Calculated properties

- tetragonal TiTa₂NbC₄ (space group #123), neutral Ti-on-Ta antisite, 32-site supercell: HSE12 density of states within about 0.4 eV of the Fermi energy 0.239 states/eV per atom
- monoclinic TaWMo₃S₁₀ (space group #8): r2SCAN+D3(BJ) average spacing between adjacent layers 6.053 Å
- monoclinic Cd₃AsI₃ (space group #6), neutral As vacancy, 28-atom host supercell, chemical potentials taken from the elemental phases: LDA (remark: doubtful: it includes the strain energy of another functional's geometry) energy of formation 2.26 eV
- tetragonal TaNbSi₂P₂ (space group #99), neutral Si vacancy, 24-site supercell: r2SCAN average outward movement of the atoms coordinating the defect site -0.029 Å, displacement d_max of the most displaced host atom 0.092 Å
- monoclinic Ga₇P₃As₂Sb₂ (space group #8), neutral P vacancy (site 2 of 3), 42-atom host supercell, chemical potentials taken from the elemental phases: SOGGA (remark: doubtful: it includes the strain energy of another functional's geometry) energy of formation 1.99 eV
- cubic K₂LiCrF₆ (space group #225), Tl substitutional on K, site fraction 1/8: PBEsol+U total spin moment per cell 12 μ_B, largest single-site spin moment (m_max) 2.839 μ_B
- L1₂-ordered Pt₃Ag: LDA density of states within about 0.2 eV of the Fermi energy 0.909 states/eV per atom
- orthorhombic Ni₂AgZnF₈ (space group #65), neutral Ag-on-Ni antisite, 24-site supercell: HISS (remark: not the ground state) total spin moment per cell 5 μ_B, largest single-site spin moment (m_max) 1.804 μ_B